Calculated properties

* gaseous Ni(MeCp)F, name: fluoro(methylcyclopentadienyl)nickel: ωB97M-V//ωB97X-D3(BJ) (remark: not checked against measurements; spin-contaminated) ionization energy without geometry relaxation 8.57 eV, adiabatic ionization energy (AIE) 8.31 eV
* diamond cubic Si, Al at an interstitial site, charge +2, spin 1/2, about Td symmetry, nucleus: Si with 4 Si at 2.35 to 2.36 Å, 8.18 Å from the atom with the most spin, mean of 12 alike: HSE06 (remark: the isotropic part lacks core polarization) ²⁹Si principal hyperfine coupling constant (smallest in magnitude) -2.19 MHz, ²⁹Si A-tensor principal component of second-largest magnitude -2.42 MHz, largest-magnitude principal value of the ²⁹Si hyperfine tensor -2.76 MHz
* Cl on S's site in free-standing monolayer 1T-ZrS2: r2SCAN+rVV10 (remark: depends on the cell's size; a lower bound, as the guest's own compounds aren't counted; not checked against measurements) E<sub>f</sub> (q = 0, Zr-rich, μ_Cl from Cl<sub>2</sub> gas) -3.12 eV, E<sub>f</sub> (q = 0, S-rich, μ_Cl from Cl<sub>2</sub> gas) -0.52 eV
* cubic perovskite SrTiO<sub>3</sub>, Co substituting for Ti: r2SCAN with HSE06 band edges (remark: a charge may not be stable; this method missed its lab check) minimum stable charge state -3 e